| Crystal | Symmetry | Case | Theory | Result | measured |
|---|---|---|---|---|---|
| MgAl2SeS2Te | No. 1 | - | HSE06 hybrid DFT | theoretical smallest direct gap 3.310 eV | - |
| ScPdAs | No. 216 | on the lattice of ScPdSb | r2SCANh | theoretical smallest direct gap 0.451 eV | - |
| MgZn2Te3 | No. 20 | - | DD-RSH-CAM | theoretical smallest direct gap 2.824 eV | - |
| GaNbO4 | No. 82 | +2% uniaxial strain along [110] | HSE06 hybrid DFT | theoretical smallest direct gap 6.542 eV | - |
| Ge2ClF5 | No. 107 | - | SCAN0 | theoretical smallest direct gap 6.360 eV | - |
| Li2SnO3 | Cmmm | +2.4% uniaxial strain along [100], other dimensions held | DSH | theoretical smallest direct gap 5.848 eV | - |
| Al2B2P3As | No. 156 | +4.5% shear strain between [0001] and [11-20] | HSE06 hybrid DFT | theoretical smallest direct gap 0.969 eV; energy relative to the unstrained structure 5.002 meV atom⁻¹; τ 2.167 GPa | - |
| CdZn2S3 | No. 186 | - | DD-PBE0 | theoretical smallest direct gap 2.839 eV | - |
| K4Ta3NbO12 | Im-3m | - | HISS | theoretical smallest direct gap 4.100 eV | - |
| BeTe | No. 216 | +2.25% shear strain between [110] and [001] | revPBE0 | theoretical smallest direct gap 4.958 eV; energy relative to the unstrained structure 1.892 meV atom⁻¹; τ 1.167 GPa | unstrained BeTe (F-43m): smallest direct gap = 4.2 eV |
| Na2YBiTe4 | P2/m | - | evGW0@PBEsol | theoretical smallest direct gap 2.234 eV | - |
| YAgHfS4 | No. 74 | - | HISS | theoretical smallest direct gap 2.096 eV | - |